Formula  Symmetry  Theory  Frohlich mass (hole) [m_e]  Frohlich mass (electron) [m_e]
AgInSeTe  Cc  r2SCAN meta-GGA  0.29  0.063
AlSb  F-43m  r2SCAN meta-GGA  0.43  0.37
ordered Hg₀.₂₅Zn₀.₇₅Se  Pmn2₁  r2SCAN meta-GGA  0.55  0.10
RuSSb  P2₁/c  r2SCAN meta-GGA  0.70  1.7
rocksalt OZn  Fm3̄m  r2SCAN meta-GGA  1.2  0.22
LiNbO₂  R3m  r2SCAN meta-GGA  0.72  2.8
HfTiO4  P-1  r2SCAN meta-GGA  2.1  6.3
DyP₂Se₆Tl  P2₁  r2SCAN meta-GGA  1.0  1.4